Calculated properties

| Formula | Space group | System | Functional | Point-defect relaxation volume from a 216-site supercell calculation [Å3] | Distance from the point-defect atom to the closest aluminum atom [angstrom] | Offset of the O atom from the centre of the vacant lattice site [angstrom] | Bader charge on the O point-defect atom [e] |
|---|---|---|---|---|---|---|---|
| orthorhombic Al2 Ti1 | Cmmm | complex of the O interstitial and a vacancy on the Ti sublattice (O_i–V_Ti), with b the longer of the a and b axes | r²SCAN | -1.6 | 1.94 | 1.87 | -1.82 |